Computed values

Si(100)-(2×1), with one H on each dimer atom versus amorphous SiO2 with 4.1 OH per nm², initial uptake of HfCl4 after the inhibitor butylphosphonic acid (100 Pa; a full layer wherever it stays), precursor at 10 Pa | transition-state theory on HSE06-D3(BJ)//r²SCAN+rVV10 (no better than guessing on published processes) (remark: r2SCAN+rVV10 missed its lab check on sticking probabilities; first steps on ideal surfaces, not a film's selectivity; one patch of a glass that a learned potential made; the limits are for a further step that takes 1 s or no time; the slab has a lower form; this approach missed its lab check on selectivity; uptake on SiO2 may be too high) | lower limit of log10 of the uptake rate on H-terminated Si over that on SiO2 (150 °C): -16.5 | lower limit of log10 of the uptake rate on H-terminated Si over that on SiO2 (250 °C): -14.2 | lower limit of log10 of the uptake rate on H-terminated Si over that on SiO2 (350 °C): -12.6 | upper limit of log10 of the uptake rate on H-terminated Si over that on SiO2 (150 °C): -10.7 | upper limit of log10 of the uptake rate on H-terminated Si over that on SiO2 (250 °C): -9.5 | upper limit of log10 of the uptake rate on H-terminated Si over that on SiO2 (350 °C): -8.7